Simulation summary

Crystal, Symmetry, Case, observed, Theory, Remark, Result
AgAlMg4, I422, -, -, DFT (PBEsol), -, ρ(300 K) 9.7 μΩ-cm
IrSe4Sn, C2/m, -, -, vdW-DF-cx, without LO-TO splitting, highest-frequency Γ mode without LO–TO splitting 213 cm^-1
CdMg4S6Zn, P2/m, -, -, PET-MAD-S 1.6 (machine-learned potential), -, bulk elastic modulus 83 GPa
ZrSn3S6Se2, C2/m, -, -, DFT (PBEsol), -, Θ_D (elastic) 255.6 K
Bi5O12SbW, P1, +3% biaxial strain in the (010) plane, -, r2SCAN meta-GGA, without LO-TO splitting, highest-frequency Γ mode without LO–TO splitting 834 cm^-1
AlCu4Ta, F-43m, -, -, r2SCAN meta-GGA, -, lowest optical phonon frequency at Γ (imaginary shown as negative) 70.59 cm^-1
YLuCo2C2, Fmmm, -, -, HSE06 hybrid DFT, -, N(E) within ~0.4 eV of E_F 0.312 states/eV per atom; degree of spin polarisation around E_F -31.58 %; maximum local spin moment 2.016 μB
PbSe2Zn, Cm, -, -, HSE06 hybrid DFT, -, calculated lowest direct band-gap energy E_dir 2.047 eV
AlAsGaN, R3m, on the lattice of GaAlNP, -, rVV10, -, N(E) within ~0.2 eV of E_F 0.119 states/eV per atom
SrAu2Al, R-3m, on the lattice of SrPt2Al, -, DFT (PBEsol), -, ρ(300 K) 12.1 μΩ-cm
As2Cl9Cs3, P-3m1, -, -, HSE06 hybrid DFT, -, calculated bandgap 3.42 eV
TiMoGe, Pmmn, -, -, PET-OMAD-S (machine-learned potential), -, volume 15.6 Å^3/atom
BaGa3Ru, I4mm, -, -, r2SCAN meta-GGA, -, N(E) within ~0.2 eV of E_F 0.526 states/eV per atom; directionally averaged bare plasma frequency 2.943 eV; unscreened plasma energy in the basal plane 2.910 eV; unscreened plasma frequency along c 3.009 eV; direction-averaged ρλ 25.08 10⁻¹⁶ Ω m²; ρλ perpendicular to the c-axis 22.69 10⁻¹⁶ Ω m²
In4GaP5, I-4, -, "Ga0.2In0.8P (alloy, F-43m): band gap 1.54 eV (single crystal, 300 K, direct, absorption)", HSE06 hybrid DFT, -, calculated bandgap 1.58 eV
Ir4LaY, F-43m, -, -, WC, "doubtful: the average over energy may be far from the value at the Fermi level itself, and can even change the other way", N(E) within ~0.2 eV of E_F 0.643 states/eV per atom
Al3As2P, P3m1, at 6 GPa, -, r2SCAN meta-GGA, without LO-TO splitting, highest-frequency Γ mode without LO–TO splitting 469 cm^-1
FrOsF6, R-3m, -2% biaxial strain in the (10-10) plane, -, DFT (PBEsol), without LO-TO splitting, highest-frequency Γ mode without LO–TO splitting 665 cm^-1
OSc6, P-31m, at 0.5 GPa, -, r2SCAN meta-GGA, -, lowest optical phonon frequency at Γ (imaginary shown as negative) 151.6 cm^-1
AgAuMg2Sr, Fmm2, -, -, SCAN+rVV10, -, volume 23.4 Å^3/atom
AgZr4, I4/mmm, -, -, SG4, -, volume 21.2 Å^3/atom
Mg3CdF8, Immm, -, -, HSE06+BSE, -, binding energy of the first direct exciton 1.846 eV; lowest dipole-allowed exciton energy 6.333 eV; refractive index at 589 nm including excitonic effects 1.478
Hg2Mg2Se3Te, R3m, -2% biaxial strain in the (11-20) plane, -, r2SCAN meta-GGA, -, strain-induced change in total energy 5.165 meV per atom; average of the two in-plane principal stresses (tension taken as positive) -1.394 GPa
CuHgTe3Tl, Cm, -, -, TPSS, -, calculated bandgap 0.00 eV
FePtRhV, Pmmm, +0.5% uniaxial strain along [001], -, DFT (PBEsol), doubtful, calculated bandgap 0.00 eV
CdK2MgSb2, P-4m2, -, -, GW (G0W0 from r²SCAN), -, calculated bandgap 1.29 eV
HgLi2Se, Fm-3m, -, -, HSE06 hybrid DFT, -, calculated bandgap 0.19 eV
Sn3As2P, C2/m, -, -, rev-vdW-DF2, doubtful: it includes the strain energy of another functional's geometry, ΔH_mix relative to SnP (C2/m) and SnAs (C2/m) 3.41 meV per atom
strontium thioaluminate (SrAl2S4), I422, -, -, r2SCAN meta-GGA, without LO-TO splitting, highest-frequency Γ mode without LO–TO splitting 519 cm^-1
NiPt5, P4/mmm, -, -, HSE06 hybrid DFT, -, N(E) within ~0.2 eV of E_F 0.547 states/eV per atom; degree of spin polarisation around E_F -44.45 %; maximum local spin moment 1.336 μB
Zn2Cd3SSe4, Imm2, +0.75% biaxial strain in the (001) plane, -, DFT (PBEsol), -, lowest optical phonon frequency at Γ (imaginary shown as negative) 37.94 cm^-1
Al4CuPtRu2, C222, -, -, MACE-MPA-0 (machine-learned potential), -, ΔH_f -0.63 eV per atom
Ru2WZn, Fm-3m, at 10 GPa, -, r2SCAN meta-GGA, -, unit cell dimension a 6.011 Å; D_calc 13.80 g/cc; average nearest-neighbor distance 2.603 Å